Simulation summary

When LaYSc2Pt4 in P4/mmm is calculated with vdW-DF3-opt2, the DOS within ~0.4 eV of EF is 0.689 states/eV per atom. We ran PBEsol on Pb substituting for Ti in L12 TiAl3 in Pm-3m (1 in 8) and found that its DOS within ~0.4 eV of EF is 0.573 states/eV per atom. We ran HSE12s on Hf_Sb in enargite-type Cu₃SbS₄ (1-in-4 replacement) and found that its DOS within ~0.4 eV of EF is 0.322 states/eV per atom. When Sc_Zr in cubic YZr₃N₄ in No. 221 (1-in-12 replacement) is calculated with HSE06, the DOS within ~0.4 eV of EF is 0.229 states/eV per atom. We ran r²SCAN on C substituting for N (site 1 of 4) in ZrTi6N7 in I4/mmm (14.3% C) and found that its DOS within ~0.4 eV of EF is 0.375 states/eV per atom. When Ni_Cu in rhombohedral Mg₂IrCuO₆ in No. 146 (1-in-4 replacement) is calculated with AM05, the DOS within ~0.4 eV of EF is 0.582 states/eV per atom, the spin polarisation in the vicinity of the Fermi level is -0.51 %, the net spin magnetic moment per cell is 0.447 Bohr magnetons and the maximum atom-resolved spin moment is 0.153 Bohr magnetons. We ran HSE06 on neutral Va_Zr (next to 2 In and 10 Zr) in cubic Zr₇In in No. 225 (simulation box of 32 atoms) and found that its DOS within ~0.4 eV of EF is 1.043 states/eV per atom. We ran r²SCAN on neutral Pd_Al (4-fold site) in tetragonal LaPd₂Al₂ in No. 129 (simulation box of 30 atoms) and found that its DOS within ~0.4 eV of EF is 0.642 states/eV per atom. When cubic Pt₇Ag in No. 225 is calculated with r2SCAN+SOC, the DOS within ~0.4 eV of EF is 1.074 states/eV per atom. We ran r²SCAN on orthorhombic RuCuO₄ in No. 30 (remark: doubtful: a missing or small moment may come from starting with too little spin, or none) and found that its DOS within ~0.4 eV of EF is 0.541 states/eV per atom. When tetragonal Ca₂Zn₄InGa₃ in No. 115 is calculated with optB88-vdW, the DOS within ~0.4 eV of EF is 0.349 states/eV per atom. We ran PBEsol on neutral Va_Pd (site 5 of 5) in tetragonal Pd₁₄AuBi in No. 123 (simulation box of 32 atoms) and found that its DOS within ~0.4 eV of EF is 1.345 states/eV per atom. We ran PBEsol on C_N in rhombohedral Sc₃N₂ in No. 166 (1-in-14 replacement) and found that its DOS within ~0.4 eV of EF is 0.569 states/eV per atom. When neutral Va_S (site 2 of 5) in monoclinic TaW₃S₅Se₃ in No. 6 (simulation box of 24 atoms) is calculated with r2SCAN+D3(BJ)-ATM, the DOS within ~0.4 eV of EF is 0.262 states/eV per atom. When neutral La_Au (site 1 of 3) in tetragonal La₂Au₄GaSi₃ in No. 115 (simulation box of 30 atoms) is calculated with HSE06, the DOS within ~0.4 eV of EF is 0.293 states/eV per atom. We ran HSE06 on tetragonal Sn₂Ge₃ in No. 80 and found that its DOS within ~0.4 eV of EF is 0.027 states/eV per atom.